Ga₂PdSr in #166, (101̄0) slab, 9.9 Å slab | DFT-r2SCAN (remark: doubtful: it includes the strain energy of another functional's geometry) | surface energy γ 1.0 J/m²
MnNbRuTi in #216, (110) slab, 6.5 Å slab | r2SCAN+rVV10 (remark: doubtful) | vacuum work function 4.6 eV
HfPV₂ in #63 | PET-OMat-S (machine-learned potential) (remark: without LO-TO splitting) | maximum zone-center phonon frequency (no LO-TO splitting) 444 cm-1
TiV₅ in #65, (100) slab, 6.4 Å slab | DFT (LDA) | vacuum work function 4.5 eV